Calculated properties

Within GGA-PBEsol, Ga7AlN5As3 (P1, triclinic) (remark: doubtful: it relaxed to a cell whose proportions differ from the given one's by over 8%) is found to have a density of states N(E) averaged over approximately E_F ± 0.4 eV of 0.113 states/eV per atom.